DFT results

At the RPBE//rev-vdW-DF2 level, Ir(cyclo[C(CH$_{2}$)CHCHCHCH])(chd)* dissociation on Ir(211) (forming Ir(chd)* + cyclo[C(CH$_{2}$)CHCHCHCH]*) (chd: 1,3-cyclohexadiene) (remark: a pose with a barely broken bond is lower; an earlier saddle may be higher) shows an activation barrier relative to the adsorbed reactant of 0.10 eV.
According to rev-vdW-DF2, the reaction MoCpN* → MoN* + (Cp)* on Mo(110) (remark: this method missed its lab check) has an activation barrier relative to the adsorbed reactant of 0.82 eV.
At the optB88-vdW//rev-vdW-DF2 level, the reaction Ru(acac)2(CO)2* → Ru(acac)(CO)2* + acac* on Ru(0001) precovered with 1.9 acac per nm² (1.59 nm² cell, acac: acetylacetonate) (remark: the same calculation in rev-vdW-DF2 missed its lab check on clean surfaces' barriers; a lower path may have been missed; DFT didn't follow the whole path) shows an activation barrier relative to the adsorbed reactant of 0.91 eV.
At the rev-vdW-DF2 level, dissociation of adsorbed CH$_{2}$CH into CH$_{2}$C* and H* on Si-terminated C54 TiSi$_{2}$(111) (remark: this method missed its lab check) shows an activation barrier relative to the adsorbed reactant of 1.13 eV.
According to RPBE//rev-vdW-DF2, the surface reaction CCHCHCHCCHCHC_ads → CHCHCHC_ads + CCHCHC_ads on Rh(111) with a N precoverage of 4.0 × 10¹⁴ atoms/cm² (surface cell area 1.01 nm²) (remark: the layer rearranges into a higher form than its reference, and a lower one may exist) has an activation barrier relative to the adsorbed reactant of 1.33 eV, a reverse activation barrier from the separately adsorbed products of 1.03 eV and a transition-state destabilisation relative to the clean surface, both energies referenced to the gas (positive = less stable) of 1.11 eV.
At the rev-vdW-DF2 level, cleavage of hydrogen from surface-bound CoH(PF$_{3}$)$_{2}$, with Co(PF$_{3}$)$_{2}$ and H both staying adsorbed, on CoSi$_{2}$(111) terminated by silicon (remark: this method missed its lab check) shows an activation barrier relative to the adsorbed reactant of 0.09 eV.
According to rev-vdW-DF2, the reaction CH2CH* → C2H2* + H* on Al-terminated RuAl(100) (remark: this method missed its lab check) has an activation barrier relative to the adsorbed reactant of 1.08 eV.
According to r²SCAN+rVV10//rev-vdW-DF2, the dissociation of adsorbed AlClF into adsorbed AlF and Cl on the Al/Ni-terminated NiAl(110) surface (remark: the same calculation in rev-vdW-DF2 missed its lab check; the saddle has no imaginary mode on a rigid slab) has an activation barrier relative to the adsorbed reactant of 0.61 eV.